With GW (G₀W₀@r²SCAN), we obtain for a neutral O interstitial in Y6RuI10 in P-1 (34-atom cell) a calculated HOMO-LUMO energy gap ΔEHL of 1.001 eV.
Calculations on Cl substituting for Se (next to 6 Sn) in Pb2Sn4S3Se3 in P-3m1 (1 in 9) with HSE06 yield a calculated HOMO-LUMO energy gap ΔEHL of 0.000 eV.